Simulation summary

* BaCaTe4 [P4/nbm], (100) surface, 3.4 Å film: r²SCAN+D3(BJ)-ATM electron affinity (EA) 3.64 eV
* monoclinic In2GaAlSe6 [C2/c], (001) facet, 10.5 Å thick film: DFT (LDA) electron affinity (EA) 4.80 eV
* PbCd2Se3 [C2/c], (010) surface, 18.5 Å film: DFT (LDA) electron affinity (EA) 4.38 eV
* cubic RbNa2Bi [Fm-3m], (110) facet, 11.3 Å thick film: DFT-HSE06 electron affinity (EA) 2.46 eV
* NbTeSeI2 [C2/m], sheet, 1 layer: r²SCAN+D3(BJ) electron affinity (EA) 3.80 eV
* CsYHgSe3 [Cmcm], (110) surface, 4.1 Å film: DFT-r2SCAN electron affinity (EA) 2.83 eV
* orthorhombic Fr4RbBr5 [Immm], (100) facet, 10.2 Å thick film: DFT-r2SCAN electron affinity (EA) 1.33 eV
* antifluorite Mg2C, (111) facet, 9.4 Å thick film: DFT-HSE06 electron affinity (EA) 1.99 eV
* tetragonal Zr2TiO6 [P4_2/mnm], (100) facet, 9.5 Å thick film: r²SCAN+D3(BJ)-ATM electron affinity (EA) 4.45 eV
* TiMnS4 [P2/m], sheet, 1 layer: DFT-r2SCAN electron affinity (EA) 5.76 eV
* tetragonal CdF2 [P4_2/mnm], (110) facet, 14.5 Å thick film: HSEsol+SOC electron affinity (EA) 5.11 eV; vs expt.: CdF2 (fluorite, Fm-3m): electron affinity = 4 eV (single crystal, photoemission yield)
* InGa4Sb5 [I-4], (100) surface, 14.7 Å film: DFT-r2SCAN electron affinity (EA) 4.05 eV
* monoclinic Ge2SeTe [Cm], (010) facet, 6.1 Å thick film: LAK electron affinity (EA) 4.14 eV
* monoclinic TiVO4 [P2_1/m], (010) facet, 5.5 Å thick film: DFT-HSE06 (remark: doubtful) electron affinity (EA) 4.35 eV
* hexagonal WSTe [P6_3mc], 2D slab, 1L nanosheet: rev-vdW-DF2 (remark: doubtful) electron affinity (EA) 3.26 eV
* trigonal RbLiRuF6 [P312], (11-20) facet, 7.9 Å thick film: r²SCAN+rVV10 electron affinity (EA) 6.03 eV
* tetragonal CdHgS2 [P-4m2], (100) facet, 6.2 Å thick film: DFT-PBEsol electron affinity (EA) 4.45 eV
* Hf2ZrS2Se4 [C2/m], sheet, 1 layer: HSE06+D3 electron affinity (EA) 4.91 eV
* hexagonal Zn3SeTe2 [P6_3mc], (10-10) facet, 10.9 Å thick film: DFT-r2SCAN electron affinity (EA) 3.61 eV
* tetragonal KGaPo2 [I4/mcm], (100) facet, 8.7 Å thick film: DFT-HSE06 electron affinity (EA) 3.57 eV
* Ag2TeI4 [I4/m], (101) surface, 11.0 Å film: DFT-HSE06 electron affinity (EA) 3.70 eV
* Sb4SSeTe4, sheet: DFT-PBEsol (remark: doubtful) electron affinity (EA) 4.09 eV
* tetragonal MgZn2WN4 [I-42m], (100) facet, 4.7 Å thick film: DFT-r2SCAN electron affinity (EA) 5.04 eV
* PtTeSe4, neutral selenium vacancy (next to 2 Pt and 1 Te) in a sheet, calculated in a cell of 36 atoms: DFT-r2SCAN electron affinity (EA) 4.95 eV
* orthorhombic K2PdS2 [Immm], (100) facet, 10.8 Å thick film: DFT-HSE06 electron affinity (EA) 2.18 eV
* trigonal CsNaHgF6 [P312], (11-20) facet, 11.8 Å thick film: DFT-r2SCAN electron affinity (EA) 7.79 eV
* rutile-type SiO2, (100) facet, 4.2 Å thick film: revTPSS electron affinity (EA) 3.90 eV; vs expt.: SiO2 (amorphous): electron affinity = 0.9 eV (300 K, approximate)
* NaMnCl3 [R-3], (10-11) surface, 10.8 Å film: DFT-PBEsol electron affinity (EA) 3.37 eV
* tetragonal BaIn2Te4 [P4/nbm], (101) facet, 8.1 Å thick film: DFT (LDA) electron affinity (EA) 4.19 eV
* rhombohedral CuBiS2 [R-3m], (11-20) facet, 6.3 Å thick film: HLE16 electron affinity (EA) 5.13 eV
* CdO, (110)-oriented film, slab thickness of about 11 Å: DFT-PBEsol electron affinity (EA) 4.81 eV
* monoclinic Sn2GeSi [P2_1/m], (001) facet, 20.9 Å film with H-terminated surfaces: HSE12s electron affinity (EA) 3.86 eV